4H-silicon carbide (P6_3mc), Re atom occupying a Si lattice site, 4H polytype, charge 0, spin 1/2, on the hexagonal site of Si, about Cs symmetry, nucleus: Si with 4 C at 1.88 to 1.90 Å, 3.12 Å from the atom with the most spin, mean of 2 alike by r²SCAN on HSE06 geometries (remark: a mean over unlike nuclei or directions; the isotropic part lacks core polarization) → ²⁹Si a_iso -10.6 MHz, ²⁹Si dipolar hyperfine coupling T (A∥ = a_iso + 2T) -1.43 MHz